Simulation summary

compound	space group	expt.	theory	result
bcc vanadium metal	-	shear modulus 46.4 GPa, Young's modulus 130 GPa (293 K), C11 228 GPa (single crystal), C12 119.36 GPa (bcc)	GGA-PBE	N(E) within ~0.2 eV of E_F 1.791 states/eV per atom; average Fermi velocity 3.899 10⁵ m/s; Hill-averaged shear modulus G_H 34.48 GPa; VRH Young's modulus 97.35 GPa; elastic stiffness c11 265.7 GPa; elastic stiffness c12 142.3 GPa
Li2TaNbO6	R3	-	GW (G0W0 from PBE)	calculated band gap 5.08 eV